Calculated properties

Formula	Symmetry	Functional	Alloy formation enthalpy from the I4/mmm parent compounds Rh₄Ni₃Ge and Rh₄Ni₃Sn [meV/atom]	ν_VRH	Isotropic aggregate V_P [km s⁻¹]	Shear sound speed (polycrystalline) [km s⁻¹]	Debye temperature (elastic) [K]
ordered Rh₄Ni₃Sn₀.₅Ge₀.₅	Cmmm	PBEsol	9.617	0.332	5.659	2.839	405.7